Calculations on a neutral Rb atom interacting with a neutral Ta atom in vacuum (lowest-energy state found, with respect to the isolated atoms) with scalar-relativistic r2SCAN (remark: not checked against measurements; lacks spin-orbit coupling, which matters here) yield an interaction energy at a separation of 1.1 Å of 145.1 eV, an interaction energy at a separation of 1.2 Å of 95.98 eV, an interaction energy at a separation of 1.3 Å of 64.27 eV, an interaction energy at a separation of 1.4 Å of 42.99 eV, an interaction energy at a separation of 1.5 Å of 28.85 eV and an interaction energy at a separation of 1.6 Å of 19.36 eV.
Calculations on the aqueous cleavage of the Si-H bond of Si(SiH3)(OH)2-H (a cluster model of silicon) by water (3 further explicit waters, in pure water, associative path) with ωB97M-V/SMD//B3LYP-D4 (remark: this method missed its lab check; the change with temperature is unreliable) yield a Gibbs free energy barrier at 80 °C (largest rise from the reactants or any preceding minimum) of 106.4 kJ mol⁻¹, a log10 of the per-bond transition state theory rate in s⁻¹ at 80 °C in pure H2O of -2.9, a Gibbs free energy barrier at 160 °C (largest rise from the reactants or any preceding minimum) of 120.5 kJ mol⁻¹ and a log10 of the per-bond transition state theory rate in s⁻¹ at 160 °C in pure H2O of -1.6.
With transition-state theory on rev-vdW-DF2//r2SCAN+rVV10, we obtain for the reaction O-H* + Mo(MeCp)(CO)2(NO) → O-Mo(CO)2(NO)* + MeCpH (Mo(MeCp)(CO)2(NO) = dicarbonyl(methylcyclopentadienyl)(nitrosyl)molybdenum) on amorphous Al2O3 with 7.2 OH per 100 Å² of surface (1.11 nm² supercell, gas pressure 10 Pa) (remark: this method missed its lab check on sticking probabilities; a higher saddle may lie on the way; crowded by its periodic images; one patch of a glass that a learned potential made; the slab has a lower form; with estimated vibrations) an Arrhenius activation energy of the reaction from the adsorbed state at 250 °C of 1.13 eV, a log10 of the rate constant from the adsorbed state in s⁻¹ at 250 °C of 1.5, a log10 of the reverse rate constant in s⁻¹ at 250 °C of 10.7 and a log10 of the reactive sticking coefficient at 250 °C of -9.2.
Calculations on a Ga atom (bonded to 4 O; 2.86 Å from the defect) at interstitial H (charge -1; as a hydroxyl; nearest metals Ga at 2.5 Å, Zn at 2.5 Å, Ga at 2.9 Å, Zn at 2.9 Å and Zn at 3.2 Å) in low-density a-InGaZnO4 model with ρ = 4.75 g·cm⁻³ with HSE06 on r2SCAN geometries (remark: such values missed their lab check; a learned potential made the glass; metals trap two of the electrons, and in HSE06 such forms are almost never as stable as charge +1; includes a lasting rearrangement of the glass) yield a NQCC C_Q for Ga-71 of 18.4 MHz.
Calculations on the reaction W(C6H6)2* → W(cyclo[CCHCHCHCHCH])(C6H6)* + H* on Si-terminated tetragonal WSi2(112) with rev-vdW-DF2 (remark: this method puts whole depositions too far uphill) yield a reaction energy for separately adsorbed reactants and products of -2.10 eV.
Calculations on an O atom (bonded to 2 In and 1 Ga; to 3 In and 1 Ga without the defect; 1.77 Å from the defect) at an O vacancy (charge +2; the missing O was bonded to 3 In and 1 Ga; nearest metals In at 2.1 Å, Ga at 2.1 Å, In at 2.4 Å, In at 2.7 Å and Ga at 3.1 Å) in amorphous In-Ga-O with In:Ga = 2:1 with r2SCAN (remark: such values missed their lab check; a learned potential made the glass) yield a ¹⁷O quadrupolar coupling constant C_Q of 4.94 MHz and an EFG asymmetry parameter η of 0.45.
Calculations on the gas-phase dissociative electron attachment e⁻ + ZrCp(NMe2) → Zr(NMe2)⁻ + Cp with PBE0-D3(BJ)//ωB97X-D3(BJ) (remark: not checked against measurements) yield a 0 K thermochemical threshold energy of 4.01 eV.
Calculations on CH3CCH2 adsorbed on the (100) facet of RuAl with Al as the terminating layer with rev-vdW-DF2 (remark: this method missed its lab check) yield a formation energy ΔE_f with respect to gaseous CH4 and H2 of 2.63 eV.
Calculations on a Ga atom (bonded to 2 N at 2.00 to 2.01 Å and 1 Al at 2.77 Å; 2.3 Å from the defect's centre; 0.5 Å into the Al0.25Ga0.75N from the interface at the Ga face (0001) of Al0.25Ga0.75N) at an N vacancy (charge +1; 1.5 Å into the Al0.25Ga0.75N from the interface at the Ga face (0001) of Al0.25Ga0.75N) in a stack of Al2O3 on Al0.25Ga0.75N(0001) with PBEsol ΔSCF on HSE06 geometries (remark: atoms' shifts narrowly missed their lab check; one small model of the interface; the glass has partly ordered; includes a wider rearrangement of the stack; atoms move off their sites) yield an E_B(Ga 2p) − ⟨E_B⟩(Ga 2p inside defect-free Al0.25Ga0.75N) of 0.15 eV, an initial-state (IS) core-level shift ΔE_IS of Ga 2p, with the mean binding energy inside the defect-free Al0.25Ga0.75N taken as zero of 0.28 eV and a total Ga 2p BE shift minus its initial-state part (ref. mean line inside defect-free Al0.25Ga0.75N) of -0.13 eV.
With transition-state theory on optB88-vdW//r2SCAN+rVV10, we obtain for the reaction O-H* + Ru(tmm)(CO)3 → O-Ru(CO)3(tmm·H)* (Ru(tmm)(CO)3 = tricarbonyl(trimethylenemethane)ruthenium) at a full inhibitor layer of acetylacetone (enol) (bound by Hacac + OH* → C5H7O2* + H2O; 2.0 per nm²) on amorphous TiO2 with 4.1 OH per 100 Å² of surface (1.46 nm² supercell, gas pressure 10 Pa) (remark: not checked against measurements; from a constrained structure, not a true saddle; one patch of a glass that a learned potential made; with estimated vibrations) an Arrhenius activation energy of the reaction from the adsorbed state at 250 °C of 1.37 eV, a log10 of the rate constant from the adsorbed state in s⁻¹ at 250 °C of -0.5, a log10 of the reverse rate constant in s⁻¹ at 250 °C of 4.9 and a log10 of the forward rate per site in s⁻¹ at 250 °C, ignoring the reverse reaction of -5.0.
With ωB97M-V without VV10//ωB97X-D3(BJ), we obtain for gaseous ZrCpBr (name: bromo(cyclopentadienyl)zirconium) (remark: not checked against measurements) a mean electronic polarisability at zero frequency of 18.7 Å^3.
Calculations on an Al-on-Ni antisite (AlNi) in Al3 Ni2 in P-3m1 with r2SCAN yield a ΔV_rel, 135-site supercell of 8.8 Å^3.
Calculations on a neutral Fe atom interacting with a neutral Co atom in vacuum (lowest-energy state found, with respect to the isolated atoms) with scalar-relativistic MP2 (remark: not checked against measurements) yield an interaction energy at a separation of 0.25 Å of 7590.6 eV, an interaction energy at a separation of 0.3 Å of 4893.9 eV, an interaction energy at a separation of 0.35 Å of 3329.1 eV, an interaction energy at a separation of 0.4 Å of 2361.0 eV, an interaction energy at a separation of 0.45 Å of 1628.4 eV and an interaction energy at a separation of 0.5 Å of 1130.8 eV.
Calculations on a Si dangling bond (backed by three Si, a centre of the Pb family) near the interface of SiO2 on Si(110) (0.7 Å into the Si from interface 2, total charge 0, reaction: Si• + HF → Si-F + H) with r2SCAN+rVV10 (remark: one path at one site in one model; the released atom ends up bonded, not free; an end point may not be fully relaxed; the path dips below its start; not checked against measurements) yield a reaction energy, ΔE of -0.36 eV.
With transition-state theory on CCSD(T)//PBE0-D3(BJ), we obtain for the gas-phase reaction BiH2(NEtMe) → BiH2(NHMe) + C2H4 (remark: not checked against measurements) a log10(k∞/s⁻¹) at 200 °C of -14.3, a log10(k∞/s⁻¹) at 300 °C of -9.4 and a log10(k∞/s⁻¹) at 400 °C of -6.0.
Calculations on the etch step (*O)2Si(OH)2 + H2O(g) → (*O)Si(OH)3 + *OH (H2O breaking the Si-O back bond; once the site has reacted with 1 H2O) on SiO2(101) surface in the α-cristobalite phase with a silanol number of 4.9 OH/nm² (single silanols) (cell area 1.63 nm²) with transition-state theory on HSE06-D3(BJ)//r2SCAN+rVV10 with a CCSD(T) cluster correction (remark: r2SCAN+rVV10 missed its lab check on barriers; a higher saddle may lie on the way) yield a log10 of the elementary-step rate per free surface site in s⁻¹ from the gas at p = 1 Torr and T = 250 °C of -7.5, a log10 of the elementary-step rate per free surface site in s⁻¹ from the gas at p = 1 Torr and T = 600 °C of -3.9, a log₁₀[k(25 °C)/s⁻¹] for reaction from the adsorbed complex of -14.0, a log₁₀[k(250 °C)/s⁻¹] for reaction from the adsorbed complex of -2.9 and a log₁₀[k(600 °C)/s⁻¹] for reaction from the adsorbed complex of 3.0.
Calculations on the reaction [C6H13S]* + Hf(NMe2)4 → NMe2* + [C6H13S]Hf(NMe2)3 (Hf(NMe2)4 = tetrakis(dimethylamido)hafnium) at a full inhibitor layer of hexanethiol (bound by HexSH → C6H13S* + ½ H2; 6.1 per nm²), less one molecule per cell, on bare tungsten(110) (1.48 nm² supercell, gas pressure 10 Pa) with transition-state theory on optB88-vdW//r2SCAN+rVV10 (remark: not checked against measurements; from a constrained structure, not a true saddle; the reference layer relaxed to a lower form; with estimated vibrations) yield a log10 of the rate constant from the adsorbed state in s⁻¹ at 250 °C of -59.2.
Calculations on the gas-phase reaction [Lu(OEt)3]2 → 2 Lu(OEt)3 with a collision-limit estimate on PBE0-D3(BJ) (remark: not checked against measurements) yield an upper-limit estimate of log10(k_∞ / s⁻¹) at T = 200 °C of -8.8, an upper-limit estimate of log10(k_∞ / s⁻¹) at T = 300 °C of -3.1 and an upper-limit estimate of log10(k_∞ / s⁻¹) at T = 400 °C of 0.9.
Calculations on magnesium-doped ZrO2, monoclinic P21/c polymorph, 3.12% cation-site substitution, 1.56% of O sites vacant as compensation (Zr31MgO63 SQS supercell, one configuration, matched to the polar phase's (001) plane at -2% biaxial strain, own lowest-energy orientation) with r2SCAN+rVV10 (remark: not checked against measurements) yield a mean static dielectric constant at fixed strain of 18.3, a zero-frequency out-of-plane permittivity, strain-clamped, with the long axis along the film normal and an in-plane twofold axis of 15.8, an average high-frequency dielectric constant ε_∞ of 4.83, a smallest principal component of the clamped static dielectric tensor of 15.6, an intermediate principal value of the clamped static dielectric tensor of 19.4 and a greatest principal value of the static relative permittivity tensor at zero strain change of 20.0.
Calculations on atomic chlorine adsorbed on the Si-terminated (112) surface of tetragonal MoSi2 with 16.9 preadsorbed silicon atoms per nm² (supercell area of 1.24 nm²) with RPBE//rev-vdW-DF2 (remark: the same calculation in rev-vdW-DF2 missed its lab check on clean surfaces; the surface itself rearranges; the layer rearranges into a lower form than its reference; the layer has a lower arrangement that the search missed) yield an adsorption energy (negative values indicate binding) of -3.54 eV and a change in adsorption energy relative to the clean surface (positive = weaker binding) of -0.09 eV.
With rev-vdW-DF2//r2SCAN+rVV10, we obtain for bis(ethylcyclopentadienyl)ruthenium adsorbed on a full inhibitor layer of butanoic acid (bound by nPrCOOH + NH2* → C4H7O2* + NH3; 4.3 per nm²) on amorphous Si3N4 surface with 4.3 NH2 nm⁻² and 4.3 NH nm⁻² (surface cell area 1.16 nm²) (remark: not checked against measurements; one patch of a glass that a learned potential made; the slab has a lower form) an energy change on adsorption of the intact molecule (negative if bound) of -0.74 eV.
With LAK on r2SCAN geometries, we obtain for an H atom (of a hydroxyl; nearest O at 0.977 and 1.93 Å; its O has Zn at 1.99 Å (which has 4 O), Zn at 2.00 Å (4 O), Zn at 2.08 Å (4 O)) at interstitial H (charge +1; as a hydroxyl; nearest metals Zn at 2.5 Å, Zn at 2.5 Å, Zn at 2.5 Å, Zn at 2.6 Å and Zn at 2.7 Å) in amorphous In-Zn-O with In:Zn = 1:5 (remark: such values missed their lab check, which had only other elements; a learned potential made the glass) a ²H quadrupole coupling constant C_Q of 0.256 MHz and an EFG asymmetry parameter η of 0.03.
Calculations on an inhibitor layer of 1-hexyne (bound by BuCCH → C6H9* + ½ H2) on bare ruthenium(0001) (surface cell area 1.57 nm²) with rev-vdW-DF2//r2SCAN+rVV10 (remark: r2SCAN+rVV10 missed its lab check on layers' densities and losses) yield a saturation packing density, limited by available sites or by a loss of over 2.0 eV in energy gain relative to the first molecule of 6.3 molecules per nm².
With r2SCAN+rVV10, we obtain for anatase TiO2 with 1 Sc for Ti and 1 interstitial Li in 8 formula units (lowest arrangement found, stress-free, space group P1, the ideal anatase cell's axes a ≤ b) (remark: not checked against measurements; functionals give different space groups; the cell is polar, so this may be a frozen ferroelectric's response; includes local shifts around the defects) an ionic polarization calculated from formal charges of 2.9 μC/cm2.
Calculations on Ni on the Ta site (NiTa) in TaC (tantalum carbide) in Fm-3m (chemical potentials bounded by the elemental phases or spontaneous vacancy formation, competing compounds not considered) with RPBE on r2SCAN geometries (remark: not checked against measurements) yield a solution energy of Ni under Ta-rich conditions, relative to bulk Ni of 2.54 eV and a solution energy of Ni under C-rich conditions, relative to bulk Ni of 2.13 eV.
With rev-vdW-DF2, we obtain for the surface reaction HI(ads) → H(ads) + I(ads) on Co(0001) (remark: this method missed its lab check; no saddle was found on the path) an energy of the highest point on the proposed path relative to the adsorbed reactant of 0.05 eV and an E_max(proposed path) − E(gas-phase reactant) of -0.55 eV.
With B3LYP-D4/C-PCM with no outer waters, we obtain for [Co(HO2)(H2O)5]+ in water (octahedral, quartet, ligand bound by 1 O, protonated at O; ligand, in any protonation state: peroxide) an O–H bond length for the most positively charged H of 0.971 Å, a zero-point energy correction of 364.1 kJ mol⁻¹ and a coordination number of Co of 6.
With LC-ωPBE-D3(BJ)/SMD//B3LYP-D4 with no outer waters, we obtain for the aqueous conversion of [Fe(C2H3O2)2(H2O)4]⁺ (octahedral, sextet, ligand bound by 2 carboxyl O) to [Fe(C2H3O2)2(H2O)3]⁺ (pentagonal bipyramidal, sextet, ligand bound by 4 carboxyl O) (balanced by liquid water; ligand, in any protonation state: acetate) (remark: not checked against measurements) a standard Gibbs energy change at 25 °C of -1.2 kJ mol⁻¹.
Calculations on Mn on the Si site (MnSi) in 4H-silicon carbide (4H polytype, charge +1, spin 1, on the hexagonal site of Si, about C3v symmetry, nucleus: Si with 4 C at 1.88 to 1.90 Å, 3.1 Å from the atom with the most spin, mean of 9 alike) with DD-PBE0 on HSE06 geometries (remark: may be spin-contaminated; the isotropic part lacks core polarization) yield a ²⁹Si isotropic hyperfine coupling constant of -13.1 MHz and a ²⁹Si anisotropic hyperfine parameter b (with A∥ = a + 2b) of -1.18 MHz.
With rev-vdW-DF2, we obtain for adsorbed SiI(CH3)3 on Mo(110) (remark: this method missed its lab check on binding energies) an adsorption free energy in the harmonic approximation at 200 °C and 10 Pa of 0.09 eV, an adsorption free energy in the harmonic approximation at 300 °C and 10 Pa of 0.33 eV and an adsorption free energy in the harmonic approximation at 400 °C and 10 Pa of 0.57 eV.
Calculations on Bi on the Si site (BiSi) in sinoite (disilicon dinitride oxide) (charge +1, atom: N with 2 Si at 1.73 Å and 1 Bi at 2.03 Å, 2.0 Å from the defect) with r2SCAN ΔSCF (remark: such values missed their lab check) yield a N 1s core-level shift (CLS) referenced to the ideal bulk crystal of 0.84 eV, an initial-state N 1s binding-energy shift with respect to the pristine crystal of 1.62 eV and a final-state contribution to the N 1s core-level shift relative to the perfect crystal of -0.78 eV.
Calculations on Cu2 Ge1 Li1 in Fm-3m (at the r2SCAN equilibrium geometry) with LAK yield an average carrier speed at the Fermi level of 11.3 ×10⁵ m/s.